| Compound | Symmetry | System | Theory | Remark | Result |
|---|---|---|---|---|---|
| zinc blende Si0.5Ge0.5 | #216 | Ir_Si center, an ordered alloy, net spin 0 μB at charge +1 and 1 μB at charge 0 | HISS | such values missed their lab check | emission width at 0 K (electron capture at charge +1) 0.10 eV; emission width at 0 K (hole capture at charge 0) 0.10 eV |
| wurtzite gallium(III) nitride | #186 | P_N–N_i center, charge 0, Cs symmetry | RPBE at r2SCAN's lattice | - | bond length N-P (at the defect) 1.633 Å |
| alpha-quartz silicon dioxide | - | Zr_Si–Zr_Si center, net spin 0 μB at charge 0 and 1 μB at charge -1, in a metastable form at charge 0 | HSE | the same atoms are lower as another defect; the pair isn't bound at some charges; such energies were too low in their lab check | vertical photoionization energy (electron release from charge -1) 2.77 eV; vertical emission energy if radiative (hole capture at charge -1) 5.06 eV |
| ZnO in the flat-layer P6_3/mmc-type hexagonal structure (planarity imposed), cation sites 8.33% occupied by Al and 4.17% vacant for charge neutrality | - | stress-free, one quasi-random Zn42Al4O48 cell | GGA-PBEsol | not checked against measurements | energy relative to the wurtzite phase 91.5 meV per formula unit |
| β-Si3N4(0001) with surface densities of 6.0 nm⁻² for OH and 6.0 nm⁻² for NH | - | ordered monolayer of the aminosilane C10H16F9NSi (O-H* + R-SiMe2(NMe2) → O-SiMe2R* + HNMe2, R = 1H,1H,2H,2H-perfluorohexyl), 2 molecules per nm², 1 per cell | rev-vdW-DF2 | not checked against measurements; the uncoated surface has a lower, rebuilt form | reaction energy per molecule (from the uncoated surface and the gas, negative if favourable) -1.17 eV; reaction energy per area (from the uncoated surface and the gas, negative if favourable) -2.3 eV/nm² |
| In-Ga-Zn oxide (amorphous, 3:1:2 metal atomic ratio) | - | Zn atom (bonded to 4 O; 3.39 Å from the defect) at an O vacancy (charge +2; the missing O was bonded to 1 In, 2 Ga and 1 Zn; nearest metals Zn at 2.2 Å, Ga at 2.3 Å, Ga at 2.4 Å, In at 2.5 Å and Zn at 3.4 Å) | HSE06 on r2SCAN geometries | such values missed their lab check; a learned potential made the glass | quadrupole coupling C_Q of ⁶⁷Zn 30.0 MHz |
| Y-substituted wurtzite AlN (33.3% cation-site substitution) | - | (0001) film at 0% biaxial strain, one quasi-random Al32Y16N48 cell, uniform polarization reversal through the layered hexagonal structure | r2SCAN+rVV10 | not checked against measurements | switching barrier 333.3 meV per formula unit; energy of the reversed state relative to the start, with the dopants left in place 1.2 meV per formula unit |
| a 4-atom Re cluster on bare θ-TaN(0001), ending in Ta | - | lowest form found, unreacted with the surface | GGA-PBEsol | the same calculation in r2SCAN+rVV10 missed its lab check | binding energy per atom against isolated adatoms (positive if bound) 0.24 eV; energy to detach one atom as an isolated adatom 0.73 eV; energy per atom relative to the bulk metal 0.92 eV; binding energy per atom against free atoms (positive if bound) 7.87 eV; energy to split into adsorbed clusters of 2 and 2 atoms 1.10 eV |
| low-density a-InGaZnO4 (ρ = 5.24 g/cm³) | - | O atom (bonded to 1 In and 2 Ga; 3.28 Å from the defect) at an O vacancy with one H 2.3 Å away (charge +1; as H on metal; the missing O was bonded to 1 In, 1 Ga and 1 Zn; the metals nearest to the vacant site are In at 2.1 Å, Zn at 2.4 Å, Ga at 3.3 Å, In at 3.5 Å and Zn at 3.7 Å) | r²SCAN | such values missed their lab check; a learned potential made the glass; includes a lasting rearrangement of the glass | quadrupole coupling C_Q of ¹⁷O 6.05 MHz; field-gradient asymmetry η 0.28 |
| SnO2(110) (rutile), hydroxylated, with 4.7 terminal OH/nm² and 4.7 bridging OH/nm² | - | In atom (in CH4InO; bonded to O and C, and to 2 O of the surface) of the adsorbed product of the step O-InMe2* + H2O → O-InMe(OH)* + CH4 (earlier: InMe3 binds at O-H and loses Me as CH4), coverage 0.78 per nm² | HSE06 ΔSCF on r2SCAN+rVV10 geometries | not checked against measurements; the product may have lower forms | core-level In 3d5/2 binding-energy shift (relative to In bonded to 3 C in gaseous InMe3) 0.23 eV |
| H-terminated Ge(100)-(2×1) with one H per dimer atom | - | reaction Ge-H* + MgCp2 → Ge-Mg(C5H5)* + CpH (ligand exchange on a hydrogen-ended surface), 1.28 nm² cell | ωB97M-V//r2SCAN+rVV10 | not checked against measurements | activation barrier (from the adsorbed state) 1.43 eV; transition-state energy (relative to the separated reactants) 0.84 eV; reverse barrier (from the adsorbed products) 1.02 eV; overall barrier (largest rise from any state to a later one, desorption included) 1.43 eV |
| bixbyite indium sesquioxide | #206 | Co_In center, on the In site with 6 O neighbours at a mean 2.18 Å, net spin 1 μB at charge +1 and 2 μB at charge 0, in a metastable form at charge 0 | HSE06 + one-dimensional multiphonon theory | a lower electronic state was found; the host also self-traps holes; such values missed their lab check badly, and real capture can be far faster | direct multiphonon capture cross-section at 300 K (hole capture at charge 0) 1.7e-15 cm²; direct multiphonon capture cross-section at 150 K (hole capture at charge 0) 2.1e-15 cm²; direct multiphonon capture cross-section at 450 K (hole capture at charge 0) 1.5e-15 cm²; direct multiphonon capture coefficient at 300 K (hole capture at charge 0) 8.9e-09 cm³/s; activation energy of the capture cross-section near 300 K (hole capture at charge 0) -0.01 eV |
| In-Ga-Zn oxide (amorphous, 1:4:1 metal atomic ratio) | - | Zn atom (bonded to 4 O at 1.88 to 2.09 Å), defect-free, quenched sample 4 | r2SCAN with semicore states | such values missed their lab check; a learned potential made the glass | quadrupole coupling C_Q of ⁶⁷Zn -25.7 MHz |
| protonolysis reaction WBr5(g) + HCOOH(g) → W(HCOO)Br4(g) + HBr(g) | - | - | PBE0-D3(BJ)//ωB97X-D3(BJ) | the same calculation in ωB97M-V missed its lab check on activation energies; strong spin-orbit coupling is left out | activation enthalpy at 298 K (from separated reactants, doublet path) 13.4 kJ/mol |
| hexagonal boron nitride | - | B_N–Mg_B center, at the measured lattice, charge -1 | r²SCAN | leaves out electrons in basins with no nucleus | Bader charge of B (mean over 2 atoms 3.1 Å from the defect's centre) 2.21 e; Bader charge of N (mean over 3 atoms 3.2 Å from the defect's centre) -2.19 e; Bader charge of N (one atom 3.3 Å from the defect's centre) -2.27 e; Bader charge of B (one atom 3.5 Å from the defect's centre) 2.19 e; Bader charge of N (one atom 3.9 Å from the defect's centre) -2.21 e |
| wurtzite aluminum nitride | - | W_Al center, charge +2, 1 unpaired electron | r2SCAN + T-matrix | not checked against measurements; the defect's scattering is probably a little low; a charged defect's resonance can depend on the cell's size; leaves out scattering by the defect's spin or reorientation; the force constants are rough | lowest resonant phonon-scattering frequency (sharp or broad, from the scattering phase shifts) 2.6 THz |
| gaseous Si(NCO) | - | name: (isocyanato)silicon | binary-encounter-Bethe (BEB) theory on G0W0 levels//ωB97X-D3(BJ) | this method missed its lab check | peak total electron-impact ionization cross section 8.29 Å² |
| transition state in the aqueous cleavage of the Si-O bond of Si(C2H5)(CH3)2-OSiH3 (a cluster model of a silylated oxide or low-k film) by water | - | 3 further explicit waters, in pure water, direct path with no adduct; at this point: Si-O forms and Si-O breaks | ωB97M-V/SMD//B3LYP-D4 | - | Si-O Wiberg bond order (bond to the leaving group) 0.09; intrinsic atomic orbital charge on the central Si 1.53 e; intrinsic atomic orbital charge on the leaving O -1.11 e; Si-O Wiberg bond order (forming bond) 0.51 |
| a parallel bilayer of CdI2-type ZnI2 in AbC BcA stacking | - | sites lettered from the bottom, anions in capitals | optB86b-vdW | not checked against measurements | valence band maximum relative to the vacuum above -6.128 eV; conduction band minimum relative to the vacuum above -4.408 eV |
| cubic niobium(IV) carbide | #225 | vacancy-mediated potassium diffusion, on Nb's site, paired with a vacancy of Nb | optB86b-vdW on r2SCAN geometries | not checked against measurements; an upper bound; activation energies built on it missed their lab check | migration barrier (in all three dimensions) 4.19 eV; top of the highest hop in which the guest moves (above the lowest guest-vacancy pair) 3.20 eV |
| HfO2 | Pca21 | F on O's site next to La on Hf's site, charge -1, spin 1/2, on the O site with 3 Hf at a mean 2.10 Å, about C1 symmetry, nucleus: Hf with 7 O at 2.03 to 2.26 Å, 5.74 Å from the atom with the most spin | HSE | hardly checked against measurements for such a metal; this charge is never the stable one; the electron may be partly the host's own; the orbital term is left out, and may be large; the isotropic part lacks core polarization | principal ¹⁷⁷Hf hyperfine value (smallest in size) 14.7 MHz; principal ¹⁷⁷Hf hyperfine value (middle in size) 15.1 MHz; principal ¹⁷⁷Hf hyperfine value (largest in size) 16.2 MHz |
| HCl* + O* → OH* + Cl* on the mixed aluminum–ruthenium-terminated (110) surface of RuAl | - | - | RPBE//rev-vdW-DF2 | the top lies below the separated reactants or products | activation barrier from the separately adsorbed reactants -0.04 eV |
| Si-terminated bare CoSi2(111) surface (outermost trilayer Si-Co-Si) | - | C atom (bonded to O and Co, and to Co of the surface) of intact adsorbed Co2(CO)8, coverage 0.91 per nm² | RPBE ΔSCF on r2SCAN+rVV10 geometries | not checked against measurements; at best metastable, as a reacted form is lower | core-level C 1s binding-energy shift (relative to C bonded to O and Co in gaseous Co2(CO)8, a mean over 6 such atoms, after adding the adsorbate-free surface's work function) -3.39 eV |
| cubic aluminum | #225 | Ca_Al center | r²SCAN | not checked against measurements | solution energy (against bulk Ca) 0.64 eV |
| Cu | Fm-3m | cleavage through a sheet of interstitial He in the (100) plane, 3.92 He per nm² or 1 per 4 primitive cells of the plane, neutral cell, cut between atomic planes 1.79 Å apart | r²SCAN | not checked against measurements | change in the rigid work of separation per He atom (from the pure crystal's) -2.35 eV; peak traction (in rigid separation) 12.8 GPa; relative change in the peak traction (from the pure crystal's) -45.7 % |
| 4H-SiC(0001), with one OH on each top Si atom | - | ordered monolayer of the silanetriol C12H12O3Si (O-H* + R-Si(OH)3 → O-Si(OH)2R* + H2O, R = biphenyl-4-yl), 4.88 molecules per nm², 2 per cell | rev-vdW-DF2 | on the hexagonally stacked one of this polytype's two terraces; the silanes aren't cross-linked; a packing that reacted further is lower, so the layer may not last | mean number of bonds to the surface 1 per molecule; mean bond length from the molecule's Si to the surface's O 1.67 Å |
| amorphous indium gallium oxide with an atomic In:Ga ratio of 2:1 | - | O atom (bonded to 4 In; 3.40 Å from the defect) at an O vacancy (charge +2; the missing O was bonded to 1 In and 2 Ga; nearest metals Ga at 2.6 Å, In at 2.7 Å, In at 2.9 Å, Ga at 2.9 Å and Ga at 3.5 Å) | r²SCAN | not checked against measurements; a learned potential made the glass; includes a lasting rearrangement of the glass; without the cell's charged background, about 0.2 eV higher per unit of positive charge; with the core hole its sign may differ | initial-state O 1s binding-energy shift (relative to its element's mean in the defect-free film) 0.01 eV; initial-state O 1s binding-energy shift (relative to the same atom without the defect) -0.37 eV |
| zinc-blende GaP | F-43m | vacancy of P, net spin 1 μB at charge +2 and 0 μB at charge +1 | HISS | one charge is never the lowest (negative U); such barriers missed their lab check, and real ones can be far lower | classical capture barrier from the configuration-coordinate curves (hole capture at charge +1) 0.03 eV; Marcus capture barrier (hole capture at charge +1) 0.02 eV |
| α-aluminium oxide | - | C_O–Ge_Al center, charge +1, spin 1, about C1 symmetry | r2SCAN on HSE06 geometries | - | net spin on all the Al atoms 0.15 electrons; net spin on all the C atoms 1.43 electrons; net spin on all the Ge atoms 0.00 electrons; net spin on all the O atoms 0.42 electrons |
| In-Ga-Zn oxide (amorphous, 2:1:3 metal atomic ratio) | - | O atom (bonded to 2 Ga and 1 Zn; 3.63 Å from the defect) at an O vacancy (charge +2; the missing O was bonded to 1 Ga and 3 Zn; nearest metals Zn at 2.2 Å, Ga at 2.2 Å, Zn at 2.2 Å, Zn at 2.6 Å and Ga at 3.2 Å) | r²SCAN | not checked against measurements; a learned potential made the glass; includes a lasting rearrangement of the glass; without the cell's charged background, about 0.2 eV higher per unit of positive charge; with the core hole its sign may differ | initial-state O 1s binding-energy shift (relative to its element's mean in the defect-free film) 0.49 eV; initial-state O 1s binding-energy shift (relative to the same atom without the defect) -0.06 eV |
| the reaction Si3H8* → SiH3SiH2* + SiH3* on Si-terminated NbSi2(10-12) precovered with 3.9 N(CH3)2 per nm² | - | 1.53 nm² cell | harmonic transition-state theory on optB88-vdW//rev-vdW-DF2 | the same calculation in rev-vdW-DF2 missed its lab check on clean surfaces' barriers; the surface itself rearranges; the layer rearranges into a higher form than its reference, and a lower one may exist; any barrier to entering the layer is left out; only an estimate, as no saddle converged | log10 of the reaction probability per collision from the gas (300 °C, if the layer doesn't block it) -13.0 |
| adsorbed H2 on CoAl(110) (mixed Al/Co termination, Cl precoverage 7.7 nm⁻²) | - | 0.91 nm² cell | r2SCAN+rVV10//rev-vdW-DF2 | the same calculation in rev-vdW-DF2 missed its lab check on clean surfaces; it may split as it lands; the slab's lower magnetic state isn't used | adsorption energy (negative if bound) -0.06 eV |